Simulation summary

LAK on r2SCAN geometries gives a Ga atom (bonded to 4 O; 3.11 Å from the defect) at an O vacancy holding one H (charge -1; as H on metal; the missing O was bonded to 2 In, 1 Ga and 1 Zn; nearest metals Zn at 1.8 Å, In at 1.8 Å, Ga at 1.9 Å, In at 2.7 Å and Ga at 3.3 Å) in amorphous InGaZnO4 cooled from the melt at 270 K/ps (remark: such values missed their lab check; a learned potential made the glass; it may ionize in a larger cell; metals trap two of the electrons, and in HSE06 such forms are almost never as stable as charge +1; includes a lasting rearrangement of the glass) a quadrupole coupling C_Q of ⁷¹Ga of -13.6 MHz. HSE06 on r2SCAN geometries predicts that a Ga atom (bonded to 4 O; 3.17 Å from the defect) at interstitial H (charge -1; as H on metal; nearest metals In at 1.8 Å, Ga at 2.3 Å, Ga at 2.9 Å, In at 3.0 Å and Ga at 3.2 Å) in In-Ga-O in the amorphous phase (In:Ga at. ratio 1:1) (remark: such values missed their lab check; a learned potential made the glass; usually not the lowest form at this charge) has a quadrupole coupling C_Q of ⁷¹Ga of -9.1 MHz. r2SCAN with semicore states gives a Ga atom (bonded to 4 O at 1.82 to 1.93 Å) in amorphous In-Ga oxide (In:Ga = 3:1) (defect-free, quenched sample 3) (remark: such values missed their lab check; a learned potential made the glass; the sign means little, as η is near 1) a quadrupole coupling C_Q of ⁷¹Ga of 18.2 MHz. LAK on r2SCAN geometries gives a Ga atom (bonded to 4 O; 3.49 Å from the defect) at an O vacancy holding two H (charge +2; as one H on metal and a hydroxyl; the missing O was bonded to 2 In, 1 Ga and 1 Zn; nearest metals In at 2.1 Å, Zn at 2.2 Å, In at 2.2 Å, Ga at 2.4 Å and Ga at 3.7 Å) in amorphous mixed oxide of indium, gallium and zinc in the atomic proportions 10:1:1 (remark: such values missed their lab check; a learned potential made the glass) a quadrupole coupling C_Q of ⁷¹Ga of -13.5 MHz. LAK on r2SCAN geometries predicts that a Ga atom (bonded to 5 O at 1.90 to 2.01 Å) (the higher in coupling of 2 such) in amorphous-phase Ga2O3 (undefected host, quenched structure no. 4) (remark: such values missed their lab check; a learned potential made the glass) has a quadrupole coupling C_Q of ⁷¹Ga of 24.5 MHz. HSE06 on r2SCAN geometries gives a Ga atom (bonded to 5 O; 3.64 Å from the defect) at an O vacancy (charge 0; the missing O was bonded to 3 Ga; nearest metals Ga at 1.4 Å, Ga at 1.6 Å, Ga at 3.3 Å, Zn at 3.3 Å and Zn at 3.3 Å) in amorphous mixed oxide of indium, gallium and zinc in the atomic proportions 1:3:2 (remark: such values missed their lab check; a learned potential made the glass) a quadrupole coupling C_Q of ⁷¹Ga of -18.4 MHz. HSE06 on r2SCAN geometries predicts that a Ga atom (bonded to 4 O at 1.80 to 1.85 Å) in amorphous In-Ga-Zn oxide (In:Ga:Zn = 5:1:6) (defect-free, quenched sample 2) (remark: such values missed their lab check; a learned potential made the glass) has a quadrupole coupling C_Q of ⁷¹Ga of 10.6 MHz. r2SCAN gives a Ga atom (bonded to 4 O; 3.41 Å from the defect) at interstitial H (charge +1; as a hydroxyl; nearest metals Zn at 2.2 Å, Zn at 2.4 Å, Zn at 2.5 Å, Ga at 2.7 Å and Zn at 2.9 Å) in Ga-Zn-O in the amorphous phase (Ga:Zn at. ratio 2:1) (remark: such values missed their lab check; a learned potential made the glass) a quadrupole coupling C_Q of ⁷¹Ga of -14.7 MHz and a field-gradient asymmetry η of 0.83. HSE06 on r2SCAN geometries gives a Ga atom (neighbours O at 1.84, 1.91, 2.07 and 2.15 Å; H at 1.68 Å; nearest metal Zn at 2.94 Å; 1.68 Å from the defect) at an O vacancy holding one H (charge -1; as H on metal; the missing O was bonded to 1 In, 1 Ga and 1 Zn; nearest metals Ga at 1.9 Å, Zn at 1.9 Å, In at 2.2 Å, In at 3.5 Å and Ga at 3.5 Å) in amorphous In-Ga-Zn oxide (In:Ga:Zn = 2:1:2) (remark: such values missed their lab check; a learned potential made the glass; it may ionize in a larger cell; metals trap two of the electrons, and in HSE06 such forms are almost never as stable as charge +1) a quadrupole coupling C_Q of ⁷¹Ga of -18.3 MHz and a field-gradient asymmetry η of 0.75.